Calculated properties

In experiments on CdO (Fm-3m), the smallest direct gap is 2.3 eV (rocksalt, optical band gap). With r2SCAN meta-GGA, we obtain for B1 cadmium monoxide a calculated Eg (direct) of 1.46 eV.
Calculations on WOSe3 [P2/c] with HSE06 hybrid DFT yield a calculated Eg (direct) of 0.74 eV.
With HSE06 hybrid DFT, we obtain for Y2HgO4 [P-3m1] a calculated Eg (direct) of 3.84 eV.
With HSE06 hybrid DFT, we obtain for In₂Ba₃O₅Cl₂ [I4/mmm] a calculated Eg (direct) of 3.86 eV.
With r2SCAN meta-GGA, we obtain for monosodium cyanamide [Pbcm] a calculated Eg (direct) of 4.68 eV.
With HSE06 hybrid DFT, we obtain for Ag3RhCl6 [R-3] a calculated Eg (direct) of 2.72 eV.
With HSE06 hybrid DFT, we obtain for AcSBr [Pbca] a calculated Eg (direct) of 4.13 eV.
Calculations on Na2PbZnO4 [P2/m] with r2SCAN+rVV10 yield a calculated Eg (direct) of 1.32 eV.